PBEsol with a finer k-mesh on r2SCAN+rVV10 geometries run on short-circuited Re(0001)/wurtzite Al₀.₆₇Sc₀.₃₃N(0001)/Re(0001) capacitor, film thickness 8 cation layers, ordered zigzag chains of the minor cation, hcp Re constrained to the film's in-plane lattice, abrupt junctions, one domain (remark: the same calculation in r2SCAN+rVV10 missed its lab check; includes any change in the interface's bonding) finished: change in the electron barrier on polarization switching (pointing away from the electrode minus toward it) = -0.10 eV
transition-state theory on optB88-vdW//r2SCAN+rVV10 run on amorphous SiO₂ film surface with an areal OH density of 4.1/nm², (dimethylamino)dimethyl(3,3,3-trifluoropropyl)silane adsorbed, supercell area of 1.45 nm² (remark: not checked against measurements; one patch of a glass that a learned potential made; the slab has a lower form) finished: Arrhenius activation energy of molecular desorption (250 °C) = 1.31 eV, log10 of the rate constant of molecular desorption in s⁻¹ (150 °C) = 3.8, log10 of the rate constant of molecular desorption in s⁻¹ (250 °C) = 6.9, log10 of the rate constant of molecular desorption in s⁻¹ (350 °C) = 8.9, log10 of the rate constant of molecular desorption in s⁻¹ (450 °C) = 10.3
ωB97X-D3(BJ) run on gaseous SnH2Cl2⁺, doublet, cation of: dichlorodihydridotin finished: Hirshfeld charge on the Sn atom = 0.74 e, Hirshfeld charge on each H atom = 0.02 e, Hirshfeld charge on each Cl atom = 0.11 e, Hirshfeld spin population on the Sn atom = 0.00, Hirshfeld spin population on each H atom = 0.00, Hirshfeld spin population on each Cl atom = 0.50
r2SCAN run on amorphous phase of In-Ga-Zn-O with 1:3:6 cation stoichiometry, O atom (bonded to 1 In, 1 Ga and 2 Zn; 2.59 Å from the defect) at an O vacancy holding one H (charge -1; as H on metal; the missing O was bonded to 1 In, 2 Ga and 1 Zn; nearest metals Ga at 1.7 Å, Ga at 1.7 Å, Zn at 1.9 Å, In at 2.6 Å and Ga at 3.2 Å) (remark: such values missed their lab check; a learned potential made the glass; metals trap two of the electrons, and in HSE06 such forms are almost never as stable as charge +1) finished: quadrupole coupling C_Q of ¹⁷O = -2.61 MHz, field-gradient asymmetry η = 0.22
RPBE on rescaled r2SCAN geometries run on cubic tungsten (Im-3m, cubic), Oᵢ, lowest-energy site, O coordinated by 4 W, O from H₂O with H₂ released (remark: the same calculation in r2SCAN missed its lab check on heats of solution) finished: solution energy (without zero-point energy) = 3.57 eV, solution energy (with zero-point energy from r2SCAN) = 3.40 eV
binary-encounter-Bethe (BEB) theory on Hartree-Fock orbitals with an ωB97M-V threshold run on gaseous Si(NHtBu)2, name: bis(tert-butylamido)silicon (remark: not checked against measurements) finished: total electron-impact ionization cross section at 10 eV = 0.635 Å², total electron-impact ionization cross section at 12 eV = 1.54 Å², total electron-impact ionization cross section at 15 eV = 3.83 Å², total electron-impact ionization cross section at 20 eV = 9.97 Å², total electron-impact ionization cross section at 30 eV = 19.2 Å², total electron-impact ionization cross section at 50 eV = 27.0 Å²
LAK on r2SCAN geometries run on low-density non-crystalline InGaZnO₄ (mass density 5.53 g/cm³), Zn atom (bonded to 4 O at 1.94 to 2.07 Å), melt-quench model no. 5, without defects (remark: such values missed their lab check; a learned potential made the glass) finished: quadrupole coupling C_Q of ⁶⁷Zn = 19.8 MHz
r2SCAN on r2SCAN+rVV10 geometries run on bare (100) face of TiN, Mo atom (bonded to 5 Cl, and to N of the surface) of intact adsorbed MoCl5, coverage = 0.86/nm2 (remark: may be in another magnetic state) finished: Bader charge of Mo (ground state) = 1.56 e, Bader charge of Mo (with the core hole, counting its charge) = 1.16 e, adsorbate's gain of Bader electrons with the core hole (which overstates the charge transfer) = 1.22
r2SCAN+rVV10 run on tetragonal (P42/nmc) ZrO2 with Al on 6.25% of the cation sites, Y on 6.25% of the cation sites and compensating vacancies on 3.12% of the O sites, stress-free, one quasi-random Zr28Al2Y2O62 cell finished: volume per cation site = 33.31 Å³
r2SCAN+rVV10 run on MgSiO₃ (amorphous), reaction Si-O + H2O → Si-OH + H-O of one molecule with one Si-O bond, for cleavage of one typical 1.61 Å bond between the Si under attack (bound to 4 O) and the departing O (bound to 1 Si and 3 Mg, at 82°, 99° and 113° to that bond) (remark: a learned potential made the glass) finished: calculated gap of the cell at Γ (before the molecule comes) = 4.24 eV, calculated gap of the cell at Γ (with the molecule beside it, before it reacts) = 4.33 eV
r2SCAN + T-matrix and Boltzmann transport run on β-Si3N4 (P63/m), P on N's site, 6h N site, charge +1, 1 unpaired electron, no free-carrier scattering, 1e20 defects/cm³ (remark: this method missed its lab check on dopants that give free carriers; the defect's scattering is probably a little low; leaves out scattering by the defect's spin or reorientation; this method makes the pure crystal's conductivity far too high) finished: mean phonon-defect scattering rate from the force-constant change alone (2 THz) = 2.0 ns⁻¹, mean phonon-defect scattering rate from the force-constant change alone (3 THz) = 56 ns⁻¹, mean phonon-defect scattering rate from the force-constant change alone (4 THz) = 180 ns⁻¹, mean phonon-defect scattering rate from the force-constant change alone (6 THz) = 110 ns⁻¹, mean phonon-defect scattering rate from the force-constant change alone (8 THz) = 120 ns⁻¹, mean phonon-defect scattering rate from the force-constant change alone (12 THz) = 110 ns⁻¹
r2SCAN+rVV10 run on one H2 molecule on free-standing monolayer h-BN with a four-atom hole (one N and its three neighbours) whose 6 rim atoms each carry one H, translocation transition state finished: widening of the opening (mean in-plane move of the nearest atoms away from the guest) = 0.04 Å, largest displacement of an atom of the sheet = 0.14 Å, deformation energy of the sheet = 0.04 eV, net spin moment = 0.00 μB